{"formula": "reduced-density amorphous InGaZnO₄ (ρ = 5.24 g cm⁻³)", "case": "O atom (of a hydroxyl; neighbours Ga at 1.96 Å (which has 5 O), Zn at 1.98 Å (4 O); H at 0.968 Å; 0.97 Å from the defect) at interstitial H (charge -1; as a hydroxyl; nearest metals Ga at 2.4 Å, Zn at 2.5 Å, Ga at 3.1 Å, Ga at 3.6 Å and Zn at 3.6 Å)", "xc": "r2SCAN", "remark": "not checked against measurements; a learned potential made the glass; it may ionize in a larger cell; metals trap two of the electrons, and in HSE06 such forms are almost never as stable as charge +1; includes a lasting rearrangement of the glass; without the cell's charged background, about 0.2 eV higher per unit of positive charge; with the core hole its sign may differ", "O 1s XPS binding energy shift (initial-state approximation) referenced to the mean of all O sites in the defect-free film [eV]": 0.26, "defect-induced initial-state shift in the O 1s binding energy of the same atom [eV]": 0.71}